With DFT-PBE, we obtain for lanthanum yttrium oxide in P3m1 (under biaxial strain of +3% in the (10-10) plane) a mean atomic volume of 15.6 Å3/atom. Calculations on HfNbAlC in P-3m1 (P-3m1 order with 17% unlike pairs) with PW91 yield a calculated bandgap energy of 0.00 eV. Calculations on ScAl3C3 in P63/mmc with WC yield a calculated bandgap energy of 0.00 eV. Calculations on Hf3ZrSe8 in P-4m2 (at 12 GPa) with DFT-PBE yield a cell parameter a of 4.463 Å, a lattice constant c of 12.87 Å, a density of 8.154 g/cm^3, a ⟨dNN⟩ of 2.613 Å and an avg. NN distance at the Se site (10 neighbors) of 3.025 Å. With DFT-PBE, we obtain for Ta2NbCo9 in P-3m1 (+2% biaxial strain in the (10-10) plane) a lattice constant c of 6.418 Å, a density of 11.08 g/cm^3, a ⟨dNN⟩ of 2.556 Å, a minimum first-shell coordination distance d_min of Ta of 2.556 Å, a longest Ta–X distance (X = first-shell neighbor) of 2.619 Å and a relative change in the (10-10) interplanar spacing of -1.292 %. Calculations on lithium bismuthide in P6_3/mmc with DFT-PBEsol yield a softest optical mode frequency at q = 0 (negative if unstable) of 38.08 cm-1. With DFT-r2SCAN, we obtain for MnFe2V2O8 in Cmce a net spin moment of 0.23 μB per atom. Calculations on beryllia in P4_2/mnm with DFT-PBE yield a static relative permittivity of 7.1. As measured, BeO (P63mc) has a static permittivity of 6.8 (99.5% BeO ceramic). Calculations on SbB5P6 in Cm with GFN1-xTB (tight binding) yield a mean atomic volume of 14.1 Å3/atom. With DFT-PBEsol, we obtain for NiCo4Rh in P3m1 (external pressure of 2 GPa) a DOS within ~0.2 eV of EF of 1.265 states/eV per atom, a near-EF spin polarization of -44.39 % and a maximum site-projected spin moment of 1.697 Bohr magnetons. Calculations on AlInPAs in R3m (under biaxial strain of +3% in the (0001) plane) with HSE06@PBE yield a calculated bandgap energy of 1.40 eV. Calculations on Nb2Ti3N5 in R-3m (at the lattice parameters of Hf3Nb2N5) with DFT-PBEsol yield a DOS within ~0.2 eV of EF of 0.468 states/eV per atom. With DFT-PBEsol, we obtain for HgTe in F-43m (remark: doubtful) a speed of sound (longitudinal, polycrystalline) of 2.764 km s⁻¹, a polycrystalline shear wave velocity of 1.316 km s⁻¹ and an elastic Debye temperature θD of 135.3 K. Experimentally, it has a longitudinal speed of sound of 2.76 km/s (298 K) and a Debye temperature of 141.5 K. With WC, we obtain for ilmenite-type MnGeO3 in R-3 a net spin moment of 0.00 μB per atom. With PBE+U, we obtain for Co4FeAgO8 in R3m a formation energy per atom of -1.23 eV per atom. Calculations on ordered Ba0.5Sr0.5Pt5 in P6/mmm with DFT-PBE yield a formation energy per atom of -0.51 eV per atom.